First-principles data

At the r²SCAN+rVV10 level, C10H5IO3 in P-1, No. 2 shows an electron effective mass mn* (density of states) of 13 m_e, an effective DOS Nc (T = 300 K) of 1.2e+21 cm⁻³, an energy separation between the two lowest conduction bands of 0.00 eV, a hole effective mass of 3.6 m_e, a mdh* of 6.6 m_e and a hole effective density of states (Nv) at 300 K of 4.3e+20 cm⁻³. According to DFT-r2SCAN, CaCe2PN5 in I4/mcm, No. 140 has an electron effective mass mn* (density of states) of 8.0 m_e, an effective DOS Nc (T = 300 K) of 5.6e+20 cm⁻³, an energy separation between the two lowest conduction bands of 0.00 eV, a hole effective mass of 0.60 m_e, a mdh* of 0.58 m_e and a hole effective density of states (Nv) at 300 K of 1.1e+19 cm⁻³. At the r²SCAN+rVV10 level, NaTlAg2Cl6 in R3 shows an electron effective mass mn* (density of states) of 0.60 m_e, an effective DOS Nc (T = 300 K) of 1.2e+19 cm⁻³, an energy separation between the two lowest conduction bands of 2.75 eV, a hole effective mass of 2.8 m_e, a mdh* of 7.5 m_e and a hole effective density of states (Nv) at 300 K of 5.2e+20 cm⁻³. According to r²SCAN+rVV10, HgGa2Br8 in C2/m, No. 12 has an electron effective mass mn* (density of states) of 0.79 m_e, an effective DOS Nc (T = 300 K) of 1.7e+19 cm⁻³, an energy separation between the two lowest conduction bands of 1.02 eV, a hole effective mass of 3.8 m_e, a mdh* of 5.5 m_e and a hole effective density of states (Nv) at 300 K of 3.2e+20 cm⁻³. According to r²SCAN+rVV10, Cs2Pd3Te4 in Fmmm has an electron effective mass mn* (density of states) of 1.3 m_e, an effective DOS Nc (T = 300 K) of 3.7e+19 cm⁻³, an energy separation between the two lowest conduction bands of 0.48 eV, a hole effective mass of 0.79 m_e, a mdh* of 1.5 m_e and a hole effective density of states (Nv) at 300 K of 4.7e+19 cm⁻³. According to r²SCAN+rVV10, C6H8N4 in Pna2_1, No. 33 has an electron effective mass mn* (density of states) of 4.7 m_e, an effective DOS Nc (T = 300 K) of 2.6e+20 cm⁻³, an energy separation between the two lowest conduction bands of 0.00 eV, a hole effective mass of 2.6 m_e, a mdh* of 5.1 m_e and a hole effective density of states (Nv) at 300 K of 2.9e+20 cm⁻³. At the r²SCAN+rVV10 level, C15H11BF2N2 in C2/c, No. 15 shows an electron effective mass mn* (density of states) of 6.2 m_e, an effective DOS Nc (T = 300 K) of 3.9e+20 cm⁻³, an energy separation between the two lowest conduction bands of 0.01 eV, a hole effective mass of 13 m_e, a mdh* of 13 m_e and a hole effective density of states (Nv) at 300 K of 1.1e+21 cm⁻³. According to r²SCAN+rVV10, Cs3Sn2Br5Cl2 in I4/mmm, No. 139 has an electron effective mass mn* (density of states) of 0.83 m_e, an effective DOS Nc (T = 300 K) of 1.9e+19 cm⁻³, an energy separation between the two lowest conduction bands of 0.00 eV, a hole effective mass of 0.14 m_e, a mdh* of 0.42 m_e and a hole effective density of states (Nv) at 300 K of 6.9e+18 cm⁻³. According to r²SCAN+rVV10, NaLuTe2 in R-3m, No. 166 has an electron effective mass mn* (density of states) of 1.3 m_e, an effective DOS Nc (T = 300 K) of 3.9e+19 cm⁻³, an energy separation between the two lowest conduction bands of 1.53 eV, a hole effective mass of 0.48 m_e, a mdh* of 1.0 m_e and a hole effective density of states (Nv) at 300 K of 2.7e+19 cm⁻³. According to DFT-r2SCAN, RaMg2S3 in Immm, No. 71 has an electron effective mass mn* (density of states) of 0.46 m_e, an effective DOS Nc (T = 300 K) of 7.9e+18 cm⁻³, an energy separation between the two lowest conduction bands of 0.81 eV, a hole effective mass of 0.61 m_e, a mdh* of 0.67 m_e and a hole effective density of states (Nv) at 300 K of 1.4e+19 cm⁻³. According to r²SCAN+rVV10, C2H2BrN3 in Pbca, No. 61 has an electron effective mass mn* (density of states) of 6.2 m_e, an effective DOS Nc (T = 300 K) of 3.8e+20 cm⁻³, an energy separation between the two lowest conduction bands of 0.00 eV, a hole effective mass of 3.8 m_e, a mdh* of 3.8 m_e and a hole effective density of states (Nv) at 300 K of 1.9e+20 cm⁻³. At the DFT-r2SCAN level, Ca4NF5 in Immm, No. 71 shows an electron effective mass mn* (density of states) of 0.56 m_e, an effective DOS Nc (T = 300 K) of 1e+19 cm⁻³, an energy separation between the two lowest conduction bands of 0.76 eV, a hole effective mass of 3.2 m_e, a mdh* of 6.3 m_e and a hole effective density of states (Nv) at 300 K of 4e+20 cm⁻³. According to DFT-r2SCAN, M'-type TmTaO4 has an electron effective mass mn* (density of states) of 3.4 m_e, an effective DOS Nc (T = 300 K) of 1.6e+20 cm⁻³, an energy separation between the two lowest conduction bands of 0.11 eV, a hole effective mass of 2.4 m_e, a mdh* of 2.4 m_e and a hole effective density of states (Nv) at 300 K of 9.4e+19 cm⁻³. At the r²SCAN+U level, CaZnVF6 in P-31c, No. 163 shows an electron effective mass mn* (density of states) of 0.36 m_e, an effective DOS Nc (T = 300 K) of 5.5e+18 cm⁻³, a ΔE to next CB (same spin) of 1.27 eV, a spin splitting between the conduction band edges of 0.18 eV, a mdh* of 40 m_e and a hole effective density of states (Nv) at 300 K of 6.4e+21 cm⁻³. According to r²SCAN+rVV10, Cs2NbI2Br4 in I4/mmm has an electron effective mass mn* (density of states) of 1.2 m_e, an effective DOS Nc (T = 300 K) of 3.4e+19 cm⁻³, a ΔE to next CB (same spin) of 0.05 eV, a spin splitting between the conduction band edges of 0.47 eV, a hole effective mass of 1.6 m_e and a mdh* of 0.99 m_e. At the r²SCAN+U level, Ac3Al2CrO9 in P-3m1 shows an electron effective mass mn* (density of states) of 2.4 m_e, an effective DOS Nc (T = 300 K) of 9.4e+19 cm⁻³, a ΔE to next CB (same spin) of 0.20 eV, a hole effective mass of 3.9 m_e, a mdh* of 4.7 m_e and a hole effective density of states (Nv) at 300 K of 2.6e+20 cm⁻³. At the DFT-r2SCAN level, K2BiPuO6 in Fm-3m, No. 225 shows an electron effective mass mn* (density of states) of 14 m_e, an effective DOS Nc (T = 300 K) of 1.3e+21 cm⁻³, a ΔE to next CB (same spin) of 0.00 eV, a hole effective mass of 1.8 m_e, a mdh* of 1.9 m_e and a hole effective density of states (Nv) at 300 K of 6.7e+19 cm⁻³. At the r²SCAN+rVV10 level, C11H12CuMoN2O9P2 in P-1, No. 2 shows an electron effective mass mn* (density of states) of 14 m_e, an effective DOS Nc (T = 300 K) of 1.3e+21 cm⁻³, a ΔE to next CB (same spin) of 0.00 eV, a spin splitting between the conduction band edges of 0.42 eV, a mdh* of 11 m_e and a hole effective density of states (Nv) at 300 K of 9.5e+20 cm⁻³. According to r²SCAN+U+rVV10, NiMn3O8 in R-3m, No. 166 has an electron effective mass mn* (density of states) of 1.6 m_e, an effective DOS Nc (T = 300 K) of 5.1e+19 cm⁻³, a ΔE to next CB (same spin) of 0.61 eV, a spin splitting between the conduction band edges of 0.31 eV, a hole effective mass of 4.0 m_e and a mdh* of 14 m_e. At the r²SCAN+rVV10 level, C2H2BF3IN in P21/c shows an electron effective mass mn* (density of states) of 6.8 m_e, an effective DOS Nc (T = 300 K) of 4.4e+20 cm⁻³, an energy separation between the two lowest conduction bands of 0.00 eV, a hole effective mass of 4.1 m_e, a mdh* of 5.7 m_e and a hole effective density of states (Nv) at 300 K of 3.4e+20 cm⁻³. According to r²SCAN+rVV10, TlAgTcCl6 in P-31c has an electron effective mass mn* (density of states) of 6.5 m_e, an effective DOS Nc (T = 300 K) of 4.1e+20 cm⁻³, a ΔE to next CB (same spin) of 0.00 eV, a hole effective mass of 4.4 m_e, a mdh* of 4.6 m_e and a hole effective density of states (Nv) at 300 K of 2.5e+20 cm⁻³. At the DFT-r2SCAN level, BaPbF4 in P4/mmm, No. 123 shows an electron effective mass mn* (density of states) of 0.53 m_e, an effective DOS Nc (T = 300 K) of 9.8e+18 cm⁻³, an energy separation between the two lowest conduction bands of 3.08 eV, a hole effective mass of 3.2 m_e, a mdh* of 3.1 m_e and a hole effective density of states (Nv) at 300 K of 1.4e+20 cm⁻³. At the r²SCAN+rVV10 level, FrFe2Se3 in Cmcm, No. 63 shows an electron effective mass mn* (density of states) of 7.6 m_e, an effective DOS Nc (T = 300 K) of 5.3e+20 cm⁻³, a ΔE to next CB (same spin) of 0.00 eV, a hole effective mass of 3.4 m_e, a mdh* of 4.8 m_e and a hole effective density of states (Nv) at 300 K of 2.7e+20 cm⁻³. According to r²SCAN+rVV10, Zn3BeTe4 in I-42m has an electron effective mass mn* (density of states) of 0.50 m_e, an effective DOS Nc (T = 300 K) of 9e+18 cm⁻³, an energy separation between the two lowest conduction bands of 0.08 eV, a hole effective mass of 0.48 m_e, a mdh* of 1.2 m_e and a hole effective density of states (Nv) at 300 K of 3.3e+19 cm⁻³.